Computed values

When the reaction O-H* + Mo(cht)(CO)3 → O-Mo(CO)3(cht·H)* (Mo(cht)(CO)3 = tricarbonyl(cycloheptatriene)molybdenum) at a full inhibitor layer of trimethoxy(propyl)silane (bound by Si(nPr)(OMe)3 + H* → SiC5H13O2* + CH4O; 2.8 per nm²), less one molecule per cell, on amorphous SiO2 with 4.1 OH per nm² (1.45 nm² cell, gas at 10 Pa) is calculated with transition-state theory on r²SCAN+rVV10 (remark: not checked against measurements; an unconfirmed saddle; one patch of a glass that a learned potential made; the product can fall back, so it assumes a further step that takes 1 s; the slab has a lower form; with estimated vibrations), the log10 of the net rate per site in s⁻¹ at 150 °C, ignoring competing reactions is -10.4, the log10 of the net rate per site in s⁻¹ at 250 °C, ignoring competing reactions is -11.1 and the log10 of the net rate per site in s⁻¹ at 350 °C, ignoring competing reactions is -11.6. When the reaction HfCp(NMe2)3 → Hf(C5H5)(NMe2)2* + NMe2* (HfCp(NMe2)3 = (cyclopentadienyl)tris(dimethylamido)hafnium) at a full inhibitor layer of iodoethane (bound by EtI → C2H4* + I* + ½ H2; 2.7 per nm²) on W (110), bare (1.48 nm² supercell, gas pressure 10 Pa) is calculated with transition-state theory on optB88-vdW//r²SCAN+rVV10 (remark: not checked against measurements; the inhibitors move aside, over an unknown barrier; with estimated vibrations), the log10 of the net rate per site in s⁻¹ at 150 °C, ignoring competing reactions is -21.6, the log10 of the net rate per site in s⁻¹ at 250 °C, ignoring competing reactions is -18.8 and the log10 of the net rate per site in s⁻¹ at 350 °C, ignoring competing reactions is -17.0. When the reaction Ru(EtCp)2 → C14H17Ru* + H* (by C-H scission; Ru(EtCp)2 = bis(ethylcyclopentadienyl)ruthenium) at a full inhibitor layer of diethyl disulfide (bound by Et2S2 → 2 C2H5S*; 2.5 per nm²) on bare Ru(0001) (1.57 nm² cell, gas at 10 Pa) is calculated with transition-state theory on rev-vdW-DF2//r²SCAN+rVV10 (remark: not checked against measurements; an unconfirmed saddle; assumes that the H is carried off; the inhibitors move aside, over an unknown barrier; with estimated vibrations), the log10 of the net rate per site in s⁻¹ at 150 °C, ignoring competing reactions is -4.0, the log10 of the net rate per site in s⁻¹ at 250 °C, ignoring competing reactions is -3.5 and the log10 of the net rate per site in s⁻¹ at 350 °C, ignoring competing reactions is -3.2. We ran transition-state theory on rev-vdW-DF2//r²SCAN+rVV10 on the reaction [C5H7O2]* + Ru(dmpd)2 → dmpd* + [C5H7O2]Ru(dmpd) (Ru(dmpd)2 = bis(2,4-dimethylpentadienyl)ruthenium) at a full inhibitor layer of acetylacetone (enol) (bound by Hacac + NH2* → C5H7O2* + NH3; 3.4 per nm²), less one molecule per cell, on amorphous Si3N4 with 4.3×10¹⁴ cm⁻² NH2 and 4.3×10¹⁴ cm⁻² NH (1.16 nm² supercell, gas pressure 10 Pa) (remark: not checked against measurements; from a constrained structure, not a true saddle; its edge-sharing tetrahedra may be unusually reactive; one patch of a glass that a learned potential made; the final products' energy is unknown; the slab has a lower form; with estimated vibrations) and found that its log10 of the net rate per site in s⁻¹ at 150 °C, ignoring competing reactions is -78.2, its log10 of the net rate per site in s⁻¹ at 250 °C, ignoring competing reactions is -63.7 and its log10 of the net rate per site in s⁻¹ at 350 °C, ignoring competing reactions is -53.8.